ωB97M-V/SMD//B3LYP-D4 with no outer waters predicts that [VO(C₂O₄)(H₂O)₃] in aqueous solution (distorted octahedral, doublet, ligand bound by 2 carboxyl O; ligand, in any protonation state: oxalate) has a Wiberg bond order from V to the ligand's carboxyl O of 0.46, a Wiberg bond order from V to oxo of 2.08, a lowest Wiberg bond order from V to water of 0.16 and a highest Wiberg bond order from V to water of 0.30.